First-principles data

| compound | symmetry | case | theory | remark | E_vac − EF [eV] |
|---|---|---|---|---|---|
| Cr3Pd2 | - | (110) slab, t ≈ 8 Å, outermost Cr atoms replaced with Fe | r²SCAN | doubtful | 4.5 |
| LaRh2Si2 | I4/mmm | (100) surface, 8.2 Å film | WC | - | 4.2 |
| HfAuAl | P-6m2 | (11-20) facet, thickness t = 6.6 Å | r²SCAN | - | 4.5 |
| La6CSb2 | Fm-3m | (111) facet, thickness t = 5.8 Å | PBEsol | - | 2.8 |